First-principles data

r2SCAN+U predicts that BaCr2(P2O7)2 (space group P-1) has a bulk elastic modulus of 63 GPa.